First-principles data

We ran ωB97X-D3(BJ) on the gas-phase insertion Ti(N(CH3)2)2Cl2 + SiCl2 → Ti(N(CH3)2)2(SiCl3)Cl and found that its q(Ti) (Hirshfeld, product) is 0.38 e and its q(Si) (Hirshfeld, product) is 0.19 e.